DFT results

Crystal  Space group  Theory  Alloy formation enthalpy from the Immm parent compounds CsRb4I5 and CsRb4Cl5 [meV per atom]
ordered Cs0.2Rb0.8I0.2Cl0.8  No. 44  r2SCAN+D3(BJ)-ATM  16.28